| Formula | Space group | Case | Functional | Remark | net atomic charge from Bader analysis for one Al atom 2.9 Å from the center of the defect [e] | net atomic charge from Bader analysis for one O atom 3.0 Å from the center of the defect [e] | net atomic charge from Bader analysis for one Al atom 3.1 Å from the center of the defect [e] | net atomic charge from Bader analysis for one O atom 3.2 Å from the center of the defect [e] | net atomic charge from Bader analysis for one Al atom 3.3 Å from the center of the defect [e] | net atomic charge from Bader analysis for one O atom 3.5 Å from the center of the defect [e] |
|---|---|---|---|---|---|---|---|---|---|---|
| alpha-aluminium oxide | R$\bar{3}$c, No. 167 | defect pair of an O vacancy and F substituting for O, in the q = -1 charge state | r²SCAN | leaves out electrons in basins with no nucleus | 2.46 | -1.70 | 2.51 | -1.67 | 1.28 | -1.68 |